Simulation summary

Ge₂SiSn in R3m, No. 160, -1% biaxial strain in the (0001) plane / GFN1-xTB (tight binding) / energy relative to the unstrained cell 2.057 meV/atom / mean in-plane stress, positive in tension -1.219 GPa
CuAu-ordered AsGa₂P in P4̄m2, No. 115, +2% biaxial strain in the (001) plane / SevenNet-l3i5 (machine-learned potential) / energy relative to the unstrained cell 5.460 meV/atom / mean in-plane stress, positive in tension 1.955 GPa
O₂Si in Pna2₁, No. 33, +0.8% uniaxial strain along [001] / non-SCC DFTB (tight binding) / energy relative to the unstrained cell 0.204 meV/atom / uniaxial stress, positive in tension 0.594 GPa
CdO₂Zn in Cm, No. 8, -4.5% biaxial strain in the (001) plane, other dimensions held / r²SCAN (remark: doubtful) / energy relative to the unstrained cell 50.81 meV/atom
Ga₆NbV in C2/m, No. 12, +6.75% shear strain between [100] and [010] / MACE-MPA-0 (machine-learned potential) / energy relative to the unstrained cell 17.09 meV/atom / shear stress 5.253 GPa
Cd₃Se₂Te₂Zn in Amm2, No. 38, -1.2% uniaxial strain along [001] / Stillinger-Weber (force field) / energy relative to the unstrained cell 0.704 meV/atom / uniaxial stress, positive in tension -0.631 GPa
B-α CsI₃Sn, +1.6% uniaxial strain along [001], other dimensions held / r2SCAN+SOC / energy relative to the unstrained cell 1.512 meV/atom / uniaxial stress, positive in tension 0.602 GPa
AlAs₆In₅ in P3m1, No. 156, -1.5% biaxial strain in the (0001) plane / PET-MAD-S 1.6+D3(BJ) (machine-learned potential) / energy relative to the unstrained cell 4.809 meV/atom / mean in-plane stress, positive in tension -1.919 GPa
Cs₂F₆Si in Fm3̄m, No. 225, +2% uniaxial strain along [111], other dimensions held / r2SCAN+D3(BJ) / energy relative to the unstrained cell 0.716 meV/atom / uniaxial stress, positive in tension 0.589 GPa
AlCuO₆Ti₂ in R3, No. 146, -1.2% biaxial strain in the (0001) plane / rigid-ion Morse (force field) / energy relative to the unstrained cell 4.003 meV/atom / mean in-plane stress, positive in tension -5.776 GPa
BiSb3Se2Te4 in R3m, -4.5% biaxial strain in the (0001) plane / PBE+D3(BJ) / energy relative to the unstrained cell 32.13 meV/atom / mean in-plane stress, positive in tension -3.907 GPa
AsN₂Sb, free-standing 2D crystal, +0.75% biaxial strain in its plane / PET-MAD-S 1.6+D3(BJ) (machine-learned potential) / energy relative to the unstrained cell 0.969 meV/atom / mean in-plane stress, positive in tension 0.657 N/m
Mn3Ni6InGa2 in P-3m1, +2.4% biaxial strain in the (0001) plane, other dimensions held / MACE-MPA-0 (machine-learned potential) / energy relative to the unstrained cell 15.46 meV/atom / mean in-plane stress, positive in tension 7.491 GPa
GeSi3O8 in Immm, -1.5% uniaxial strain along [010] / rigid-ion Morse (force field) / energy relative to the unstrained cell 2.243 meV/atom / uniaxial stress, positive in tension -5.645 GPa
As₆GaIn₅ in Cm, No. 8, +3% shear strain between [001] and [010] / GGA-PBEsol / energy relative to the unstrained cell 2.203 meV/atom / shear stress 0.873 GPa
Cl₆GeK₂Sn in Pm, No. 6, -1.5% biaxial strain in the (100) plane / GGA-PBEsol / energy relative to the unstrained cell 0.976 meV/atom / mean in-plane stress, positive in tension -0.280 GPa
calcite-type NNaO₃, -2.4% biaxial strain in the (0001) plane / GGA-PBEsol / energy relative to the unstrained cell 3.395 meV/atom / mean in-plane stress, positive in tension -1.609 GPa
O₄SiTi in Cmmm, No. 65, +3% biaxial strain in the (001) plane, other dimensions held / LDA / energy relative to the unstrained cell 25.60 meV/atom / mean in-plane stress, positive in tension 14.54 GPa
PbSSnTe in Pmmn, No. 59, +2.4% uniaxial strain along [001] / r²SCAN / energy relative to the unstrained cell 1.837 meV/atom / uniaxial stress, positive in tension 0.796 GPa
In2AlAsSb2 in P3m1, +1.6% biaxial strain in the (0001) plane / GGA-PBE / energy relative to the unstrained cell 4.389 meV/atom / mean in-plane stress, positive in tension 1.345 GPa
Ba3ZrTi2O9 in Amm2, -1% biaxial strain in the (001) plane / rigid-ion Morse (force field) (remark: doubtful) / energy relative to the unstrained cell 2.986 meV/atom / mean in-plane stress, positive in tension -3.610 GPa
AlC₂PbY₆ in P4/mmm, No. 123, -3% biaxial strain in the (001) plane / r²SCAN (remark: doubtful: it includes the strain energy of another functional's geometry) / energy relative to the unstrained cell 68.41 meV/atom
β-NbO₅P in Pnma, No. 62, +2% uniaxial strain along [100] / PET-OMat-S+D3(BJ) (machine-learned potential) / energy relative to the unstrained cell 3.058 meV/atom / uniaxial stress, positive in tension 3.305 GPa
ZnCdTe2 in P-4m2, +3.6% biaxial strain in the (001) plane, other dimensions held / LDA / energy relative to the unstrained cell 23.23 meV/atom / mean in-plane stress, positive in tension 3.348 GPa